SnF4(001), reaction SnI3* + F* → Sn vacancy + SnFI3(g) at a top Sn atom (originally bonded to 6 F), cell area 1.65 nm²
functional: r2SCAN+rVV10
remark: not checked against measurements; a state may be metastable
energy required for desorption of the etch product: 2.32 eV

gaseous NiCl2(NCMe), name: (acetonitrile)dichloronickel
functional: G0W0@ωB97X-D3(BJ)//ωB97X-D3(BJ)
remark: not checked against measurements
IE of occupied level 19, numbered from the top with degenerate levels merged: 14.3 eV
IE of occupied level 20, numbered from the top with degenerate levels merged: 14.4 eV
IE of occupied level 21, numbered from the top with degenerate levels merged: 14.4 eV
IE of occupied level 22, numbered from the top with degenerate levels merged: 14.7 eV
IE of occupied level 23, numbered from the top with degenerate levels merged: 14.8 eV
IE of occupied level 24, numbered from the top with degenerate levels merged: 16.7 eV

the reaction CF3CHO* → CF3CO* + H* on Ir(111) precovered with 2.9 I per nm², 1.03 nm² cell
functional: harmonic transition-state theory on RPBE//rev-vdW-DF2
remark: any barrier to entering the layer is left out; only an estimate, as no saddle converged
log10(sr) at 300 °C, with sr the reactive sticking coefficient without blocking by the layer: -5.6

RuTi [Pm-3m, No. 221], vacancy-mediated tin diffusion, Ru-site substitutional–vacancy pair, vacancy also on the Ru site
functional: PBEsol on r2SCAN geometries
remark: not checked against measurements; a structure wasn't relaxed in its final electronic state
solute–vacancy binding energy (positive = attractive): 0.09 eV

InP [F-43m, No. 216], ordered alloy with Mg substituting for 1 of 8 In atoms, charge-neutral In7MgP8 cell with F-43m symmetry, sheared on the (111) plane in the [11-2] direction, remaining stresses relaxed to zero
functional: r²SCAN
In-P bond length (most elongated bond of this type) under a shear strain of 0%: 2.572 angstrom
In-P bond length (most elongated bond of this type) under a shear strain of 1.4%: 2.573 angstrom
In-P bond length (most elongated bond of this type) under a shear strain of 3.5%: 2.575 angstrom
In-P bond length (most elongated bond of this type) under a shear strain of 7%: 2.579 angstrom
In-P bond length (most elongated bond of this type) under a shear strain of 10.5%: 2.584 angstrom
In-P bond length (most elongated bond of this type) under a shear strain of 14%: 2.589 angstrom

ordered Hf0.5Zr0.5O2 [Pc, No. 7], carbon-scandium pair (C_O–Sc_Hf), polar orthorhombic phase, Hf and Zr in alternate (001) planes, charge +2, spin 1/2, on the O site with 1 Hf and 2 Zr at a mean 2.11 Å, about C1 symmetry, nucleus: Zr with 6 O at 2.02 to 2.35 Å and 1 C at 2.22 Å, 2.22 Å from the atom with the most spin
functional: DD-PBE0 on HSE06 geometries
quadrupole interaction constant eQV_zz/h for zirconium-91: 70.3 MHz
site spin magnetisation (Voronoi-cell integration): 0.102 electrons

bare W(110) surface, Si atom (bonded to H, and to 3 W of the surface) of intact adsorbed SiH4, coverage 0.88 × 10¹⁴ cm⁻²
functional: PBEsol ΔSCF on r2SCAN+rVV10 geometries
remark: its lab check passed, but had no case like this; partly dissociated, with a bond stretched by over 18%; at best metastable, as a reacted form is lower
Si 2p3/2 core-level binding energy (CLBE, Fermi-level reference, aligned to one measured peak): 100.22 eV

first intermediate in the aqueous cleavage of the Si-N bond of Si(NH2)(OH)2-NHSiH3 (a cluster model of silicon nitride) by HF with H3PO4, 3 further explicit waters, etchant at 1 mol/L, its parts already together, associative path; at this point: adduct
functional: B3LYP-D4/C-PCM
length of the Si–N bond to the leaving group: 1.719 angstrom